DFT results

Formula, Space group, Case, Functional, Sb IS vs. InSb [mm/s], Mössbauer quadrupole coupling of antimony [mm/s], EFG tensor eigenvalue Vzz for Sb [×10²¹ V/m²], Electric field gradient asymmetry η at the antimony nucleus
Sc6NiSb2, P-62m, 121Sb Mössbauer spectroscopy, r²SCAN, 1.82, 0.78, -1.78, 0.00
IrSbBr6, C2, 121Sb Mössbauer spectrum, r²SCAN+rVV10, -9.75, -2.35, 5.37, 0.10
SrCaZnSbP, Cmc2_1, 121Sb Mössbauer spectroscopy, r²SCAN+rVV10, 1.23, 4.03, -9.19, 0.14
Sr2Ca3Sb3, P63/mcm, 121Sb Mössbauer spectrum, r²SCAN+rVV10, 1.36, -2.38, 5.42, 0.67
Sc6SbP3S2, C2/m, 121Sb Mössbauer spectrum, r²SCAN, 1.29, 0.95, -2.16, 0.60
Ni6GaSb, P4/mmm, 121Sb Mössbauer spectroscopy, r²SCAN, 2.74, -1.43, 3.26, 0.00
Eu2RhSbO7, Imma, 121Sb Mössbauer spectroscopy, r²SCAN, 7.44, -4.42, 10.1, 0.36
Ti10Sn6Sb, P-31m, 121Sb Mössbauer spectrum, r²SCAN, 1.16, 2.26, -5.16, 0.00